Calculated properties

Crystal & Symmetry & Theory & Result \\
\hline
YCuAl3 & Pnma & r2SCAN meta-GGA & nearest neighbours (Cu–Al) 2.40 Å; nearest neighbours (Y–Cu) 3.06 Å \\
CaFeTeO6 & P312 & r2SCAN+U & bulk over shear modulus 2.08; longitudinal sound speed 6.12 km/s; transverse sound speed 3.31 km/s; mean sound speed 3.70 km/s; Debye temperature 472 K; minimum lattice thermal conductivity 1.3 W/(m K) \\
KCuTiSe3 & P21/m & r2SCAN shifted to the HSE06 gap & refractive index at 589 nm (at 15° from a) 2.80; refractive index at 589 nm (along b) 3.36; refractive index at 589 nm (at 37° from c) 3.54 \\
Hg4TeS3 & Pmn21 & r2SCAN+rVV10 & density 7.70 g/cm³ \\